trigonal Ag3O in P-31m, trigonal, r2SCAN structure
functional: PBEsol + Boltzmann transport with a constant relaxation time
remark: the same calculation in r2SCAN missed its lab check on Hall coefficients for a constant mean free path; it has a gap, or nearly one, in some functional, so may be no metal; a component's sign depends on the scattering that is assumed
295 K ordinary Hall coeff. (low field, B along a, − for electrons, + for holes): -23.2 ×10⁻¹⁰ m³/C
ordinary weak-field Hall coefficient at 295 K with the field along the c axis (negative for electron-like carriers): -5.42 ×10⁻¹⁰ m³/C
direction-averaged ordinary low-field Hall coefficient RH at 295 K (negative for electrons): -17.3 ×10⁻¹⁰ m³/C

zinc-blende AlP in F-43m, Fe on Al's site
functional: HSE06
remark: a further charge may be stable; this method missed its lab check
highest stable charge q: 0.00 e
minimum stable charge state: -1 e

gaseous TaF4(NH2)⁻, doublet, anion of: amidotetrafluorotantalum
functional: ωB97X-D3(BJ)
largest ∠F–Ta–N: 113 deg

Nd-doped antipolar orthorhombic Pbca HfO2 with 12.5% Nd on the cation sites and 3.12% charge-compensating O vacancies on the O sites, stress-free, one quasi-random Hf28Nd4O62 cell
functional: r2SCAN+rVV10
mean Bader net atomic charge on neodymium: 2.21 e
mean Bader net atomic charge on hafnium: 2.72 e
mean Bader net atomic charge on oxygen: -1.37 e